First-principles data

According to HSE06-D3(BJ)//r2SCAN+rVV10, the reaction EtSH → SEt* + H* (by S-H scission; EtSH = ethanethiol) on a-HfO$_{2}$ (6.7 OH/nm²) (1.19 nm² cell) (remark: r2SCAN+rVV10 missed its lab check on barriers; one patch of a glass that a learned potential made; other bonds change too) has a barrier height measured from the adsorbed state of 0.42 eV and an apparent activation energy relative to the separated reactants of -0.64 eV. At the r2SCAN+rVV10 level, the reaction [C4H12NSi]H* + Hf(NMe2)4 → [C4H12NSi]Hf(NMe2)3* + HNMe2 (Hf(NMe2)4 = tetrakis(dimethylamido)hafnium) at a full inhibitor layer of bis(dimethylamino)dimethylsilane (bound by SiMe2(NMe2)2 + 2 H* → SiC4H13N* + C2H7N; 2.0 per nm²) on W native oxide, modeled as a-WO$_{3}$ with 4.1 OH/nm² (1.46 nm² cell) (remark: not checked against measurements; one patch of a glass that a learned potential made; other bonds change too; the reference layer relaxed to a lower form) shows an energy change of reaction from isolated reactants to adsorbed products of -1.42 eV and a reaction energy to the fully separated products, referenced to the separated reactants of -0.30 eV. At the r2SCAN on HSE06 geometries level, Ga on Si's site next to N on O's site in α-quartz SiO2 [P3221] (charge +1, spin 1/2, about C1 symmetry, nucleus: N with 1 O at 1.33 Å, 1 Si at 1.82 Å and 1 Ga at 1.95 Å, part of the defect and with the most spin) shows a ¹⁴N nuclear quadrupole coupling constant of 4.99 MHz and a N↑ − N↓ in the atom's Voronoi cell of 0.665 electrons. According to rev-vdW-DF2//r2SCAN+rVV10, the reaction C2H3O2* + H2O → AcOH + OH* at a full inhibitor layer of acetic acid (bound by AcOH + OH* → C2H3O2* + H2O; 5.4 per nm²) on amorphous Al2O3 with 7.2 OH per nm² (1.11 nm² cell) (remark: r2SCAN+rVV10 missed its lab check on layers' densities and losses; one patch of a glass that a learned potential made; the slab has a lower form) has an energy change of reaction from isolated reactants to adsorbed products of 0.43 eV, a reaction energy to the fully separated products, referenced to the separated reactants of 1.03 eV and a ΔE$_{des}$ (gaseous product) of 0.59 eV. According to HSE06 on r2SCAN geometries, an O atom (bonded to 1 In, 1 Ga and 1 Zn; 3.12 Å from the defect) at an O vacancy holding one H (charge -1; as H on metal; the missing O was bonded to 1 In and 3 Zn; nearest metals Zn at 1.7 Å, In at 2.0 Å, Zn at 2.3 Å, Zn at 3.1 Å and Zn at 3.2 Å) in reduced-density amorphous InGaZnO$_{4}$ (ρ = 4.75 g cm⁻³) (remark: such values missed their lab check; a learned potential made the glass; it may ionize in a larger cell; metals trap two of the electrons, and in HSE06 such forms are almost never as stable as charge +1) has a ¹⁷O QCC (C_Q) of 4.75 MHz. At the ωB97M-V without VV10//ωB97X-D3(BJ) level, gaseous SiMe2F (name: fluorodimethylsilicon) (remark: not checked against measurements) shows a rotationally averaged electronic polarisability in the static limit of 8.47 Å³. According to optB88-vdW//rev-vdW-DF2, Br$_{2}$* dissociation into 2 Br* on the Si-terminated (112) surface of tetragonal MoSi$_{2}$ (remark: not checked against measurements) has a ΔE$_{rxn}$ (species adsorbed separately) of -2.59 eV. At the r²SCAN level, hydrogen interstitial defect in amorphous In-Ga-Zn oxide of metal composition In:Ga:Zn = 4:2:3 (168-atom sample no. 2) (remark: a learned potential made the glass; the activation energy is too high, to judge by measurements) shows an E$_{m}$ (long-range, from the deepest site), q = +1 of 1.49 eV.